HSE run on vacant oxygen site near the boundary between amorphous SiO2 and the (-201) face of β-phase Ga2O3, 1.7 Å into β-Ga2O3 from interface 1, site bonded to 3 Ga (remark: one site in one model; a metastable level; a nearby site is lower; a lower state of another sort isn't counted; not converged with the cell's size; this method missed its lab check) finished: ε(+2/+1) above the β-Ga2O3 valence band maximum = 3.15 eV, transition level below conduction band of β-Ga2O3 (+2/+1) = 1.05 eV, E_t − E_v (+2/+1), a-SiO2 = 4.00 eV, trap level (+2/+1) below E_C of a-SiO2 = 3.48 eV
r²SCAN run on N-decorated V_O near the interface between amorphous Al2O3 and the (-201) face of β-Ga2O3, interface 1, 1.1 Å deep in β-Ga2O3 (remark: one site in one model; the same calculation in HSE06 missed its lab check) finished: ε(+1/0) above the β-Ga2O3 valence band maximum = 0.48 eV, ε(0/-1) above the β-Ga2O3 valence band maximum = 2.16 eV